At the PBEsol level, Ta₄Cr₃ (P6/mmm, no. 191) (+1.2% uniaxial strain along [0001]) shows a density of states N(E) averaged over approximately EF ± 0.2 eV of 0.772 states/eV per atom, an E_strain of 2.109 meV atom⁻¹ and a tension-positive uniaxial stress of 3.894 GPa. According to HSE06, BaCd₂Sb₂ (Fmmm, no. 69) has a calculated Eg of 0.0 eV. At the r2SCAN+SOC level, MoTa₂VC₂ (Pm, no. 6) shows a calculated Eg of 0.0 eV. According to HSE06, TiNb3S5Se3 (P3m1) (remark: doubtful: it includes the strain energy of another functional's geometry) has a formation energy per atom of -1.1 eV atom⁻¹. At the r2SCAN+SOC level, Ga₂S₂Te (Cc, no. 9) shows a reciprocal of the direction-averaged inverse hole effective mass of 0.635 m0. According to PET-MAD-S 1.6 (machine-learned potential), GaAl3N4 (R3m) has a lattice thermal conductivity (κxx + κyy + κzz)/3 at room temperature of 129.1 W m⁻¹ K⁻¹, a lattice thermal conductivity perpendicular to the c axis at room temperature of 164.1 W m⁻¹ K⁻¹, a phonon thermal conductivity along the c-axis at room temperature of 58.95 W m⁻¹ K⁻¹ and an orientation-averaged phonon thermal conductivity at room temperature for isotopically pure material of 134.8 W m⁻¹ K⁻¹. At the r²SCAN level, LiOsF₆ (R3̄, no. 148) shows a largest atomic spin magnetic moment of 1.676 μB. According to HISS, BeHg2TeSe2 (Cmc21) has an electron band mass of 0.11 m0. According to HSE06, LuOsH₆ (R3̄m, no. 166) (remark: doubtful: it includes the strain energy of another functional's geometry) has a formation energy per atom of -0.2 eV atom⁻¹. According to rigid-ion Morse (force field), SrCu2O2 (I41/amd) (-0.8% uniaxial strain along [110]) (remark: doubtful: it relaxed to a cell whose proportions differ from the given one's by over 8%) has an atomic volume of 14 Å^3/atom. At the r2SCAN+rVV10 level, Sc₂Se₂Te (R3̄m, no. 166) shows an electron band mass of 0.74 m0. At the r²SCAN level, Bi3SbSi2O10 (P1) shows an electron band mass of 0.49 m0. At the PBEsol level, KCoTe₂ (R3m, no. 160) shows a bulk modulus B0 of 46 GPa. According to HISS+SOC, InGa (Fd-3m) (remark: doubtful) has an avg. Fermi velocity vF of 11.96 10⁵ m/s. At the LDA level, α-Zn2V2O7 (C2/c) (+2.25% shear strain between [010] and [100]) shows a calculated Eg of 2.5 eV. According to r²SCAN, MgHg₃SeTe₃ (R3m, no. 160) (+0.8% biaxial strain in the (0001) plane) (remark: without LO-TO splitting) has an ω_max(Γ) of 254 1/cm.